Calculations on an O atom (in C8H13HfO; bonded to C and Hf; accepting an H bond from O) of the adsorbed product of the step O-H* + Hf(MeCp)2Me(OMe) → O-Hf(MeCp)Me(OMe)* + MeCpH on α-cristobalite SiO2(101) with 4.9 single silanols per nm² (coverage 0.61 per nm²) with PBEsol ΔSCF on r2SCAN+rVV10 geometries (remark: not checked against measurements; the product may have lower forms) yield a core-level O 1s binding-energy shift (relative to O bonded to C and Hf in gaseous Hf(MeCp)2Me(OMe)) of 0.74 eV. Calculations on an O atom (bonded to 1 Si at 1.64 Å and 2 Hf at 2.15 to 2.19 Å; 2.4 Å from the defect's centre; 0.2 Å into the amorphous SiO2 from the interface) at an O vacancy (charge -1; spin moment 1 μB; 0.5 Å into the monoclinic HfO2 from the interface) in a stack of m-HfO2(001) on a-SiO2 with HSE06 ΔSCF (remark: atoms' shifts narrowly missed their lab check; one small model of the interface; the mean of any spin-split line; includes this model's interface dipole) yield an O 1s binding energy shift with respect to the average peak position within the monoclinic HfO2 without the defect of 0.41 eV. With LAK ΔSCF on r2SCAN geometries, we obtain for an O atom (bonded to 1 Al at 2.00 Å, 2 W at 2.12 to 2.33 Å and 1 Hf at 2.28 Å; bonded to the added Al; 1.8 Å into the monoclinic HfO2(010) from the electrode's outer plane) at Al on Hf's site (3.0 Å into the monoclinic HfO2(010) from the electrode's outer plane) in a stack of m-HfO2(010) between two W(110) contacts (5.6 extra O/nm²) (remark: atoms' shifts narrowly missed their lab check; one small model of the interface) an O 1s binding energy shift with respect to the same atom without the defect of -0.41 eV. Calculations on the O atom (of those within 4 Å) whose 1s level changes most at interstitial H (charge -1) in InGaZnO4 (amorphous, low density, 4.75 g/cm³) with HSE06 ΔSCF on r2SCAN geometries (remark: not checked against measurements; a learned potential made the glass; without the cell's charged background, about 0.2 eV higher per unit of positive charge; some sites aren't minima in HSE06; some sites include a lasting rearrangement of the glass; most sites probably have a lower form) yield a ΔEB(O 1s) relative to the O average in the defect-free film (mean of 32 sites) of -0.45 eV, an Eb(O 1s, lowest of 32 sites) − Eb(O 1s, defect-free film mean) of -1.35 eV, an O 1s chemical shift with respect to the average O 1s binding energy in the defect-free film, highest of 32 sites of 0.71 eV, an O 1s core-level shift (CLS) from the mean O 1s binding energy of the defect-free film, averaged over the 3 sites with 2 Ga and 1 Zn nearest neighbours of 0.06 eV, an O 1s core-level shift (CLS) from the mean O 1s binding energy of the defect-free film, averaged over the 3 sites with 2 In and 1 Ga nearest neighbours of -0.53 eV and an O 1s core-level shift (CLS) from the mean O 1s binding energy of the defect-free film, averaged over the 3 sites with 2 In and 2 Ga nearest neighbours of 0.18 eV. Calculations on an O atom (bonded to W) of intact adsorbed WOF4 on hydroxylated α-Al2O3(0001), with 15.3 bridging OH per nm² (coverage 0.73 per nm²) with HSE06 ΔSCF on r2SCAN+rVV10 geometries (remark: not checked against measurements; less sure, as electrons probably drifted into a level that the hole pulls down) yield an O 1s binding energy shift relative to O bonded to W in gas-phase WOF4 of -2.94 eV. Calculations on an O self-interstitial paired with Si substituting for Hf in monoclinic HfO2 (space group P2_1/c) (charge -2, on the O site with 3 Hf at 2.04 to 2.14 Å, atom: O with 3 Hf at 2.03 to 2.32 Å and 4 O at 2.42 to 2.63 Å, part of the defect) with PBEsol ΔSCF on r2SCAN geometries (remark: such values missed their lab check) yield an O 1s core-level shift with respect to the site-averaged pristine bulk value of -1.24 eV. Calculations on an O atom (bonded to 2 Si at 1.62 to 1.72 Å with an angle of 151°; 1.7 Å from the defect's centre; 0.2 Å into the amorphous SiO2 from the Si/SiO2 interface at the channel's upper face) at a Si dangling bond (backed by two Si and one O) (charge -1; at the Si/SiO2 interface at the channel's upper face) in a stack of HfO2/nitrided SiO2/Si(001) with HSE06 ΔSCF (remark: atoms' shifts narrowly missed their lab check; one small model of the interface) yield an O 1s core-level shift relative to the mean binding energy inside the defect-free amorphous SiO2 on the channel's upper face of -1.94 eV. Calculations on an O atom (neighbours Ga at 1.89 Å (which has 3 O), Zn at 1.98 Å (4 O), In at 2.09 Å (5 O); 2.6 Å from the defect) at an O vacancy (charge 0; the missing O was bonded to 2 In and 1 Ga; nearest metals Ga at 1.6 Å, In at 1.7 Å, In at 2.2 Å, Zn at 3.8 Å and In at 3.9 Å) in a-InGaZnO (In:Ga:Zn = 2:1:1) with HSE06 ΔSCF on r2SCAN geometries (remark: not checked against measurements; a learned potential made the glass) yield an EB(O 1s) − ⟨EB(O 1s, defect-free film)⟩ of 0.04 eV. With PBEsol ΔSCF on r2SCAN+rVV10 geometries, we obtain for an O atom (bonded to Mo, and to 2 Mo of the surface) of intact adsorbed MoO2Cl2 on (110) surface of molybdenum with a 2×1 superstructure of oxygen in threefold hollows at half-monolayer coverage (θ = 0.89 nm⁻²) (remark: not checked against measurements; partly dissociated, with a bond stretched by over 18%) an O 1s CLS vs. Mo-bonded O in gas-phase MoO2Cl2 (WF of the adsorbate-free surface added) of -2.41 eV. Calculations on an O atom (bonded to 2 Si at 1.62 to 1.65 Å with an angle of 137°; 2.0 Å from the defect's centre; 1.9 Å into the amorphous SiO2 from the interface) at a Si dangling bond (backed by three O) with added F (charge 0; 2.9 Å into the amorphous SiO2 from the interface) in a stack of SiO2/Si(001) stack with PBEsol ΔSCF on HSE06 geometries (remark: atoms' shifts narrowly missed their lab check; one small model of the interface) yield an O 1s binding energy shift with respect to the same atom without the defect of 0.37 eV, a ΔEB^initial(O 1s) vs. the same atom without the defect of 0.28 eV and a final-state contribution to the O 1s core-level shift relative to the same atom without the defect of 0.09 eV. Calculations on an O atom (neighbours In at 2.10 Å (which has 5 O), Zn at 2.13 Å (4 O), In at 2.13 Å (6 O), In at 2.17 Å (5 O)) in a-InGaZnO (In:Ga:Zn = 4:2:3) (defect-free quenched configuration #3) with r2SCAN ΔSCF (remark: not checked against measurements; a learned potential made the glass) yield an EB(O 1s) − ⟨EB(O 1s, defect-free film)⟩ of -0.10 eV. With LAK ΔSCF on r2SCAN geometries, we obtain for an O atom (neighbours Ga at 1.84 Å (which has 4 O), Ga at 1.86 Å (4 O), Ga at 1.94 Å (3 O); 3.18 Å from the defect) at an O vacancy (charge 0; the missing O was bonded to 2 Ga and 1 Zn; nearest metals Zn at 1.6 Å, Ga at 1.6 Å, Ga at 2.7 Å, Zn at 3.7 Å and Ga at 3.7 Å) in amorphous ternary oxide containing gallium and zinc in a mole ratio of 1 to 1 (remark: not checked against measurements; a learned potential made the glass) an EB(O 1s) − ⟨EB(O 1s, defect-free film)⟩ of -0.10 eV. Calculations on vanadium substituting for Ga in monoclinic Ga2O3 (charge +2, on the Ga site with 4 O at 1.84 to 1.87 Å, atom: O with 1 V at 1.73 Å and 2 Ga at 1.93 to 2.12 Å, 1.7 Å from the defect) with r2SCAN ΔSCF (remark: such values missed their lab check) yield an O 1s core-level shift relative to the same site in the perfect crystal of 1.44 eV, an O 1s core-level shift with respect to the site-averaged pristine bulk value of 1.56 eV, an O 1s initial-state CLS vs. the equivalent site in defect-free bulk of 2.05 eV and a final-state contribution to the O 1s core-level shift relative to the same site in the perfect crystal of -0.61 eV. With r2SCAN ΔSCF, we obtain for an O atom (bonded to 1 Al at 1.76 Å and 2 Hf at 2.03 to 2.08 Å; bonded to the added Al; 4.0 Å into the amorphous HfO2 from the electrode's outer plane) at Al on Hf's site (3.1 Å into the amorphous HfO2 from the electrode's outer plane) in a stack of TiN(001)–amorphous HfO2–TiN(001) junction with O added at an areal density of 5.2 nm⁻² (remark: atoms' shifts narrowly missed their lab check; one small model of the interface; the stack has a lower, rebuilt form; includes a wider rearrangement of the stack; the shift's zero is unsure by a few tenths of an eV) an O 1s XPS chemical shift from the mean binding energy 3–5.5 Å from the metal electrode in defect-free amorphous HfO2 of -0.38 eV. With r2SCAN ΔSCF, we obtain for an O atom (neighbours In at 2.06 Å (which has 5 O), In at 2.07 Å (6 O), In at 2.12 Å (6 O)) in amorphous-phase In2O3 (defect-free quenched configuration #4) (remark: not checked against measurements; a learned potential made the glass) an EB(O 1s) − ⟨EB(O 1s, defect-free film)⟩ of -0.46 eV. With r2SCAN ΔSCF, we obtain for the O atom (of those within 4 Å) whose 1s level changes most at interstitial H (charge -1) in amorphous In-Ga-Zn oxide (In:Ga:Zn = 2:1:3) (remark: not checked against measurements; a learned potential made the glass; without the cell's charged background, about 0.2 eV higher per unit of positive charge; some sites aren't minima in HSE06; some sites include a lasting rearrangement of the glass; most sites probably have a lower form) a ΔEB(O 1s) relative to the O average in the defect-free film (mean of 8 sites) of -0.19 eV, an Eb(O 1s, lowest of 8 sites) − Eb(O 1s, defect-free film mean) of -0.55 eV and an O 1s chemical shift with respect to the average O 1s binding energy in the defect-free film, highest of 8 sites of 0.34 eV.